Calculated properties

Q: What does one-shot HSE06 on r2SCAN+rVV10 orbitals and geometries give for a slab model of the orthorhombic Pbcn ZrO2 (101) surface (free-standing, 3 cation layers) (indexed on a 5.0 × 5.6 × 5.2 Å cell, bare) (remark: not checked against measurements; the Pbcn crystal isn't quite a minimum; the film left that phase as it relaxed, and what it became depends on the search)?
A: The surface excess energy per unit area relative to the parent crystal, averaged over both sides is 1.134 J m⁻² and the energy with respect to the bulk monoclinic (P21/c) phase is 1065.3 meV per cation.